First-principles data

Compound	Space group	Case	Theory	Binding energy between a vacancy and a solute Cu atom [eV]
TaW3 intermetallic	Cmcm, orthorhombic	dilute Cu impurity	r²SCAN	0.63